{"compound": "SrGe2O5", "space_group": "Cmce", "method": "r2SCAN meta-GGA", "high-frequency relative permittivity": 3.62, "lattice contribution to the permittivity ε_latt": 12.1, "optical refractive index": 1.90, "linear birefringence": 0.076, "normal-incidence reflectance below the band gap": 0.097, "αe [Å³ per formula unit]": 10.2}
{"compound": "CaBiO3 (calcium bismuth oxide)", "space_group": "R3", "method": "HSE06 hybrid DFT", "high-frequency relative permittivity": 4.39, "optical refractive index": 2.10, "linear birefringence": 0.030, "normal-incidence reflectance below the band gap": 0.125, "αe [Å³ per formula unit]": 9.38}
{"compound": "Hg3ZrS2Cl6", "space_group": "P21/c", "method": "r2SCAN and r2SCAN+rVV10", "high-frequency relative permittivity": 4.50, "lattice contribution to the permittivity ε_latt": 8.03, "optical refractive index": 2.12, "linear birefringence": 0.189, "normal-incidence reflectance below the band gap": 0.129, "αe [Å³ per formula unit]": 40.0}
{"compound": "Bi4SnTe7", "space_group": "P-3m1", "method": "r2SCAN and r2SCAN+rVV10", "high-frequency relative permittivity": 27.3, "lattice contribution to the permittivity ε_latt": 78.1, "optical refractive index": 5.23, "linear birefringence": 0.983, "normal-incidence reflectance below the band gap": 0.461, "αe [Å³ per formula unit]": 88.6}
{"compound": "HfGe2O6", "space_group": "C2/c", "method": "HSE06 hybrid DFT", "high-frequency relative permittivity": 3.04, "optical refractive index": 1.74, "linear birefringence": 0.046, "normal-incidence reflectance below the band gap": 0.073, "αe [Å³ per formula unit]": 12.2}
{"compound": "C12H16F6N2O4V2", "space_group": "P-1", "method": "HSE06 hybrid DFT", "high-frequency relative permittivity": 2.82, "optical refractive index": 1.68, "linear birefringence": 0.392, "normal-incidence reflectance below the band gap": 0.064, "αe [Å³ per formula unit]": 34.7}
{"compound": "La3MnInS7 (lanthanum manganese indium sulfide)", "space_group": "P63", "method": "r2SCAN and HSE06", "high-frequency relative permittivity": 6.23, "lattice contribution to the permittivity ε_latt": 12.0, "optical refractive index": 2.50, "linear birefringence": 0.032, "normal-incidence reflectance below the band gap": 0.183, "αe [Å³ per formula unit]": 43.6}
{"compound": "BiTa7O19 (bismuth tantalum oxide)", "space_group": "P6322", "method": "HSE06 hybrid DFT", "high-frequency relative permittivity": 5.02, "optical refractive index": 2.24, "linear birefringence": 0.039, "normal-incidence reflectance below the band gap": 0.146, "αe [Å³ per formula unit]": 46.3}
{"compound": "Ba2YFeO5", "space_group": "P21/c", "method": "HSE06 hybrid DFT", "high-frequency relative permittivity": 3.80, "optical refractive index": 1.95, "linear birefringence": 0.035, "normal-incidence reflectance below the band gap": 0.104, "αe [Å³ per formula unit]": 17.3}
{"compound": "Ba3Yb2O5Te", "space_group": "P4/mmm", "method": "PBEsol+U", "remark": "has imaginary modes", "high-frequency relative permittivity": 5.34, "optical refractive index": 2.31, "linear birefringence": 0.005, "normal-incidence reflectance below the band gap": 0.157, "αe [Å³ per formula unit]": 30.9, "highest polar longitudinal optical phonon frequency [cm⁻¹]": 728}
{"compound": "Ni3V2O8", "space_group": "Cmce", "method": "HSE06 hybrid DFT", "high-frequency relative permittivity": 4.71, "optical refractive index": 2.17, "linear birefringence": 0.024, "normal-incidence reflectance below the band gap": 0.136, "αe [Å³ per formula unit]": 18.3}
{"compound": "YCuOS", "space_group": "P4/nmm", "method": "HSE06 hybrid DFT", "high-frequency relative permittivity": 5.92, "optical refractive index": 2.43, "linear birefringence": 0.180, "normal-incidence reflectance below the band gap": 0.174, "αe [Å³ per formula unit]": 8.98}
{"compound": "MgFeGe2O6", "space_group": "C2/c", "method": "r2SCAN+U and HSE06", "high-frequency relative permittivity": 3.40, "lattice contribution to the permittivity ε_latt": 5.14, "optical refractive index": 1.85, "linear birefringence": 0.046, "normal-incidence reflectance below the band gap": 0.088, "αe [Å³ per formula unit]": 11.8}
{"compound": "MgGe2Te3", "space_group": "Immm", "method": "r2SCAN and r2SCAN+rVV10", "remark": "has imaginary modes", "high-frequency relative permittivity": 35.3, "optical refractive index": 5.94, "linear birefringence": 2.137, "normal-incidence reflectance below the band gap": 0.507, "αe [Å³ per formula unit]": 34.6, "highest polar longitudinal optical phonon frequency [cm⁻¹]": 214}
{"compound": "RbFe3(SeO4)2(OH)6", "space_group": "R-3m", "method": "HSE06 hybrid DFT", "high-frequency relative permittivity": 3.22, "optical refractive index": 1.80, "linear birefringence": 0.072, "normal-incidence reflectance below the band gap": 0.081, "αe [Å³ per formula unit]": 29.2}
{"compound": "Ca2YVO6 (calcium yttrium vanadium oxide)", "space_group": "P21/c", "method": "r2SCAN meta-GGA", "high-frequency relative permittivity": 5.34, "lattice contribution to the permittivity ε_latt": 91.0, "optical refractive index": 2.31, "linear birefringence": 0.052, "normal-incidence reflectance below the band gap": 0.157, "αe [Å³ per formula unit]": 17.3}
{"compound": "BaAgCuS2 (barium silver copper sulfide)", "space_group": "Cmme", "method": "r2SCAN meta-GGA", "high-frequency relative permittivity": 6.74, "lattice contribution to the permittivity ε_latt": 12.7, "optical refractive index": 2.60, "linear birefringence": 0.126, "normal-incidence reflectance below the band gap": 0.197, "αe [Å³ per formula unit]": 17.3}
{"compound": "BaNd2MnS5", "space_group": "I4/mcm", "method": "r2SCAN and PBEsol+U", "high-frequency relative permittivity": 7.38, "lattice contribution to the permittivity ε_latt": 14.5, "optical refractive index": 2.72, "linear birefringence": 0.044, "normal-incidence reflectance below the band gap": 0.213, "αe [Å³ per formula unit]": 35.0}
{"compound": "Cu2HfTe2Se", "space_group": "C2/m", "method": "r2SCAN meta-GGA", "high-frequency relative permittivity": 11.5, "lattice contribution to the permittivity ε_latt": 3.15, "optical refractive index": 3.39, "linear birefringence": 0.570, "normal-incidence reflectance below the band gap": 0.297, "αe [Å³ per formula unit]": 26.6}
{"compound": "CaBiO(PO4)", "space_group": "P-1", "method": "HSE06 hybrid DFT", "high-frequency relative permittivity": 3.39, "optical refractive index": 1.84, "linear birefringence": 0.101, "normal-incidence reflectance below the band gap": 0.088, "αe [Å³ per formula unit]": 11.8}
{"compound": "BaCdO2 (barium cadmium oxide)", "space_group": "Pnma", "method": "r2SCAN meta-GGA", "high-frequency relative permittivity": 4.65, "lattice contribution to the permittivity ε_latt": 12.8, "optical refractive index": 2.16, "linear birefringence": 0.023, "normal-incidence reflectance below the band gap": 0.134, "αe [Å³ per formula unit]": 8.87}
{"compound": "beta-NaFeO2-type LiGaSe2", "method": "HSE06 hybrid DFT", "high-frequency relative permittivity": 5.15, "optical refractive index": 2.27, "linear birefringence": 0.052, "normal-incidence reflectance below the band gap": 0.151, "αe [Å³ per formula unit]": 13.0}
{"compound": "RuC4O4", "space_group": "Ibam", "method": "r2SCAN and r2SCAN+rVV10", "high-frequency relative permittivity": 3.57, "lattice contribution to the permittivity ε_latt": 2.87, "optical refractive index": 1.89, "linear birefringence": 0.406, "normal-incidence reflectance below the band gap": 0.095, "αe [Å³ per formula unit]": 14.9}
{"compound": "CePO4", "space_group": "P21/c", "method": "r2SCAN+U and HSE06", "high-frequency relative permittivity": 3.27, "lattice contribution to the permittivity ε_latt": 8.94, "optical refractive index": 1.81, "linear birefringence": 0.050, "normal-incidence reflectance below the band gap": 0.083, "αe [Å³ per formula unit]": 7.78, "expt.": "refractive index = 1.8 (monazite, at 589 nm, single rounded value)"}